Calculated properties

compound & theory & remark & result \\
\hline
reaction Mo(EtCp)* + O* → Mo(cyclo[C(CH2CH2)CHCHCHCH])* + OH* on Mo(110) & harmonic transition-state theory on RPBE//rev-vdW-DF2 & - & log10 k_fwd (s⁻¹ per site, unit coverages) at 200 °C -8.4; log10 k_fwd (s⁻¹ per site, unit coverages) at 300 °C -4.8; log10 k_fwd (s⁻¹ per site, unit coverages) at 400 °C -2.2; log10 of the backward rate constant in site⁻¹ s⁻¹ at 300 °C and unit coverages 3.9 \\
step Ru(CH3)* + H* ⟶ CH4* + Ru* on the Ru(0001) slab & harmonic transition-state theory on rev-vdW-DF2 & this method missed its lab check on barriers; only an estimate, as no saddle converged & log10 k_fwd (s⁻¹ per site, unit coverages) at 200 °C 3.8; log10 k_fwd (s⁻¹ per site, unit coverages) at 300 °C 5.4; log10 k_fwd (s⁻¹ per site, unit coverages) at 400 °C 6.5; log10 of the backward rate constant in site⁻¹ s⁻¹ at 300 °C and unit coverages 8.2 \\
CCHCCHCHCHCO* → CHCHCHCCHC* + CO* on Rh(111) & harmonic transition-state theory on RPBE//rev-vdW-DF2 & - & log10 of the forward rate constant in s⁻¹ at 200 °C 8.6; log10 of the forward rate constant in s⁻¹ at 300 °C 9.5; log10 of the forward rate constant in s⁻¹ at 400 °C 10.2; log10 of the backward rate constant in site⁻¹ s⁻¹ at 300 °C and unit coverages 2.5 \\
Ir–O bond scission of IrO* to Ir* + O* over Ir(211) & harmonic transition-state theory on rev-vdW-DF2 & this method missed its lab check on barriers; the barrier may be too low, as DFT didn't follow the whole path & log10 of the forward rate constant in s⁻¹ at 200 °C 0.6; log10 of the forward rate constant in s⁻¹ at 300 °C 2.7; log10 of the forward rate constant in s⁻¹ at 400 °C 4.1; log10 of the backward rate constant in site⁻¹ s⁻¹ at 300 °C and unit coverages 3.9 \\